BEEF-vdW predicts that a (100) slab of SnPb₃Se₄ [I4/mmm, #139] (slab thickness = 6.1 Å) has a computed smallest direct gap of 1.301 eV.